{"formula": "CuInS₂", "case": "2D sheet", "xc": "PBEsol+D3(BJ)", "energy of formation [eV/atom]": -0.15}
{"formula": "TaVMoO8", "sg": "Cm", "xc": "DFT (PBEsol)", "energy of formation [eV/atom]": -2.39}